First-principles data

We ran TASK on interstitial hydrogen near the interfaces of SiO2 with the two polar faces of Al0.25Ga0.75N (3.4 Å into the Al0.25Ga0.75N from interface 1, the metal face, (0001), of Al0.25Ga0.75N against SiO2, bonded to 1 N at charge +1, bonded to 2 Al + 1 Ga at charge -1) (remark: one site in one model; its depth differs with its charge; the same calculation in HSE06 missed its lab check) and found that its transition level above valence band of Al0.25Ga0.75N (+1/-1) is 2.35 eV. When Ga on Si's site near the interface of Si3N4 on the polar faces of Al0.25Ga0.75N (1.7 Å into the amorphous Si3N4 from interface 1, the metal face, (0001), of Al0.25Ga0.75N against Si3N4, at a site bonded to 4 N) is calculated with TASK (remark: one site in one model; one charge is only metastable; the glass itself may hold the carrier; involves a charge at which the stack's own anions bond to each other; the same calculation in HSE06 missed its lab check), the transition level above valence band of Al0.25Ga0.75N (+1/0) is -0.39 eV.